DFT results

Rb2InAlSn4 (space group P21), (100) surface / DFT-r2SCAN / ionization energy 2.79 eV
chalcopyrite CdSnP₂, (110)-oriented surface / DFT-r2SCAN / ionization energy 5.48 eV
anti-B-sesquioxide-type Mg3N2 (space group C2/m), (20-1) surface / DFT-r2SCAN / ionization energy 3.08 eV
Zn₅(NH₃)₂(NO₃)₂(OH)₈ (space group C2/m), (100)-oriented surface / r2SCAN+rVV10 / ionization energy 6.93 eV
FeAlN₂ (space group P-4m2), (112)-oriented surface / DFT-r2SCAN / ionization energy 4.64 eV
GeTe2 (space group I41/acd), (112) surface / DFT-r2SCAN / ionization energy 5.31 eV
HgTi₂O₅ (space group P-1), (001)-oriented surface / DFT-r2SCAN / ionization energy 7.40 eV
LiNbO2 (space group P63/mmc), (0001) surface / r2SCAN+rVV10 / ionization energy 1.49 eV
AlOF (space group Pmn2₁), (010)-oriented surface / DFT-r2SCAN / ionization energy 7.52 eV
Be₂GaO₂(BO₃) (space group Imma), (100)-oriented surface / DFT-r2SCAN / ionization energy 6.97 eV
PtSe₂ (space group R-3m), (0001)-oriented surface / r2SCAN+D4 / ionization energy 5.45 eV
beta-PbO (space group Pbcm), (100) surface / DFT-r2SCAN / ionization energy 4.94 eV
YRhTe (space group F-43m), (110)-oriented surface / r2SCAN+rVV10 / ionization energy 3.36 eV
Pt2Sn2TeS (space group P21), (100) surface / r2SCAN+rVV10 / ionization energy 5.38 eV
CsAl₂I₆F (space group Pa-3), (100)-oriented surface / DFT-r2SCAN / ionization energy 6.86 eV
Ba₂Sr₂AsPH₂ (space group P2₁), (102)-oriented surface / r2SCAN+rVV10 / ionization energy 2.95 eV
La₅Si₃O₁₃ (space group P6₃/m), (10-10)-oriented surface / DFT-r2SCAN / ionization energy 4.09 eV
ZnGeTeO₆ (space group P312), (0001)-oriented surface / DFT-r2SCAN / ionization energy 7.90 eV
ordered TlAgHg₀.₅Zn₁.₅As₂Se₆ (space group C2), (10-1)-oriented surface / DFT-r2SCAN / ionization energy 5.45 eV
BeInAsTe (space group R3m), (11-20)-oriented surface / r2SCAN+rVV10 / ionization energy 5.35 eV
GaSnSbO₆ (space group P4₂nm), (110)-oriented surface / DFT-r2SCAN / ionization energy 7.63 eV
ZnBe₂Te₃ (space group Cmc2₁), (110)-oriented surface / DFT-r2SCAN / ionization energy 5.51 eV
CaMoO₄ (space group I4₁/amd), (100)-oriented surface / DFT-r2SCAN / ionization energy 7.88 eV
Os₄Al₄Ge₃ (space group P-4c2), (001)-oriented surface / DFT-r2SCAN / ionization energy 4.53 eV
Ca₃Cu₂Zn₂P₄ (space group P-3m1), (0001)-oriented surface / DFT-r2SCAN / ionization energy 3.71 eV
TlScSe₂ (space group R-3m), (0001)-oriented surface / DFT-r2SCAN / ionization energy 3.96 eV
RbScS₂ (space group R-3m), (10-14)-oriented surface / DFT-r2SCAN / ionization energy 4.63 eV
BeThO₃ (space group Pm-3m), (210)-oriented surface / DFT-r2SCAN / ionization energy 5.70 eV
LiSrCuSiS₄ (space group Pc), (010)-oriented surface / DFT-r2SCAN / ionization energy 4.48 eV
CsAg (space group Fm-3m), (100)-oriented surface / r2SCAN+rVV10 / ionization energy 3.58 eV
CaSb₂Te₄ (space group R-3m), (0001)-oriented surface / r2SCAN+rVV10 / ionization energy 5.32 eV
Sc4Zr3O12 (space group P-1), (112) surface / DFT-r2SCAN / ionization energy 6.72 eV